Computed values

1. R3m BaTiO3(11-20) deposited on Pnma SrTa2O6(100): r2SCAN+rVV10 interface separation energy 2.46 J/m², shortest interatomic distance across the interface 2.13 Å, interface dipole barrier -0.17 eV
2. P-1 HfZrO4(001) [baddeleyite (001)] deposited on Pnma LaBO3(101): r2SCAN+rVV10 interface separation energy 1.52 J/m², shortest interatomic distance across the interface 1.55 Å, interface dipole barrier 1.87 eV
3. R-3m PdCoO2(01-12) on P4/mmm FePt(101): r2SCAN+rVV10 interface separation energy 2.44 J/m², shortest interatomic distance across the interface 1.91 Å, work function of the film minus that of the substrate 0.30 eV
4. P63/m Ba4Ta2O9(0001) deposited on Fm-3m Na2O(111): r2SCAN+rVV10 interface separation energy 1.09 J/m², shortest interatomic distance across the interface 2.11 Å, interface dipole barrier -0.92 eV
5. P6222 NbSi2(0001) deposited on P63/mmc SrCuAs(0001): r2SCAN+rVV10 (remark: this method failed a lab check: work of separation) interface separation energy 1.05 J/m²
6. I4/mmm TiAl3(112) on C2/c Nb2O5(100): r2SCAN+rVV10 (remark: this method failed a lab check: work of separation) interface separation energy 1.80 J/m²
7. Pnma YF3(010) deposited on I-42d CuInS2(110): r2SCAN+rVV10 interface separation energy 0.41 J/m², shortest interatomic distance across the interface 2.12 Å, interface dipole barrier -0.40 eV
8. Fm-3m Co(111) on Fm-3m LaTe(100): r2SCAN+rVV10 interface separation energy 2.05 J/m², shortest interatomic distance across the interface 2.57 Å, work function of the film minus that of the substrate 2.19 eV
9. TiSi-terminated Mn5Si3-type Ti5Si3(10−11) covered by Mo(110): r2SCAN+rVV10 work of interfacial separation per unit area 3.96 J/m², W_adh (upper limit 2 × metal surface energy) 3.96 J/m², angle of contact 80 deg, film–substrate separation 1.76 Å
10. P63/mmc MgMoN2(0001) deposited on Pbam Ca2SnO4(010): r2SCAN+rVV10 interface separation energy 2.54 J/m², shortest interatomic distance across the interface 1.97 Å, interface dipole barrier 0.72 eV
11. Pm-3n Nb3Pt(110) deposited on P3121 GeO2(10-11): r2SCAN+rVV10 (remark: this method failed a lab check: work of separation) interface separation energy 3.24 J/m²
12. I-42d CuInSe2(110) deposited on Pmc21 ScAlN2(110) [wurtzite (10-10)]: r2SCAN+rVV10 interface separation energy 1.20 J/m², shortest interatomic distance across the interface 1.86 Å, interface dipole barrier 1.36 eV